[RPBE//rev-vdW-DF2] TiNI₂* on N/Ti-terminated TiN(100) (remark: the same calculation in rev-vdW-DF2 missed its lab check): formation energy relative to Ti(s), HI(g), NH₃(g) and H₂(g) = -3.38 eV
[r²SCAN+rVV10//rev-vdW-DF2] formation of cyclo[CH₂CH₂CHCHCH₂CHCHCH]* and O* from cyclo[CH(O)CH₂CHCHCHCH₂CH₂CH]* on the Cu(111) facet (remark: the same calculation in rev-vdW-DF2 missed its lab check): activation energy from the adsorbed reactant = 0.91 eV
[PBE0-D3(BJ)//ωB97X-D3(BJ)] the gas-phase dissociative ionization e⁻ + Ti(C5Me5)(OMe)2 → Ti(OMe)2 + C5Me5⁺ + 2 e⁻ (remark: not checked against measurements): minimum energy thermochemically required for the reaction at 0 K = 10.51 eV
[r²SCAN] Mo in Im3̄m, substrate-free layer, 1.1 nm thick, parallel to the (100) plane, 7 atomic layers, with 10.1 Cl atoms/nm² adsorbed in an ordered layer on the top face (remark: its moments are unsure; a lower magnetic state may have been missed): largest local magnetic moment on any atom = 0.00 Bohr magnetons
[RPBE on r²SCAN geometries] interstitial Nb in amorphous Ru₅₀Ta₅₀, relaxed from the largest voids, mean over sites (remark: not checked against measurements; a learned potential made the glass): dissolution energy relative to bulk Nb = 0.68 eV
[HSE06 on r²SCAN geometries] amorphous In-Zn oxide (In:Zn = 5:1), O atom (bonded to 3 In and 1 Zn; 2.80 Å from the defect) at an O vacancy holding one H (charge +1; as H on metal; the missing O was bonded to 1 In and 2 Zn; nearest metals In at 1.8 Å, Zn at 2.1 Å, Zn at 2.7 Å, In at 3.6 Å and In at 3.6 Å) (remark: such values missed their lab check; a learned potential made the glass): ¹⁷O QCC (C_Q) = -1.88 MHz
[DD-PBE0] interstitial H in loosely packed, low-density amorphous InGaZnO₄ (4.75 g/cm³), 168-atom sample no. 8 (remark: a learned potential made the glass; the activation energy is too high, to judge by measurements): long-range diffusion barrier relative to the most stable site, q = +1 = 1.91 eV
[PBE0-D3(BJ)/SMD//B3LYP-D4] Si–O bond-breaking reaction in the etching of SiO₂ by aqueous HF₂⁻ with NH₄⁺, modeled by the Si(OH)₃-OSi(OH)₃ cluster, 3 further explicit waters, etchant at 1 mol/L, its parts already together, an alternative to the lowest path found, associative path (remark: this method missed its lab check): Gibbs free energy barrier at 25 °C (largest rise from the reactants or any preceding minimum) = 50.7 kJ/mol